DFT results

| Formula | System | Method | Remark | Principal ¹¹⁵In hyperfine value (smallest in size) [MHz] | Principal ¹¹⁵In hyperfine value (middle in size) [MHz] | Principal ¹¹⁵In hyperfine value (largest in size) [MHz] |
|---|---|---|---|---|---|---|
| gallium mononitride | defect pair of indium substituting for gallium and a nitrogen vacancy, charge +2, spin 1/2, about Cs symmetry, nucleus: In with 3 N at 2.10 to 2.11 Å, part of the defect and with the most spin | HSE | the isotropic part lacks core polarization | 616 | 617 | 903 |
| indium monophosphide | phosphorus on the indium site, charge +1, spin 1/2, about C3v symmetry, nucleus: In with 4 P at 2.54 to 2.65 Å, 4.8 Å from the atom with the most spin, mean of 6 alike | HSE | its structure isn't quite that of the measured centre; the isotropic part lacks core polarization | -12.2 | -13.0 | -15.2 |